3C-CSi [F$\bar{4}$3m], $\mathrm{Cu_{Si}}$, 3C polytype, charge -1, spin 1, about C3v symmetry, nucleus: C with 3 Si at 1.82 Å and 1 Cu at 1.99 Å, 1.99 Å from the atom with the most spin; r2SCAN on HSE06 geometries; site spin magnetisation (Voronoi-cell integration): 0.040 electrons
monoclinic HfO$_{2}$ [P2$_{1}$/c], $\mathrm{C_{O}}$-$\mathrm{Sc_{Hf}}$, charge +1, spin 1, on the O site with 3 Hf at a mean 2.08 Å, about C1 symmetry, nucleus: O with 4 Hf at 2.11 to 2.26 Å, 2.56 Å from the atom with the most spin; r2SCAN on HSE06 geometries (remark: the ground state is unsure); site spin magnetisation (Voronoi-cell integration): 0.032 electrons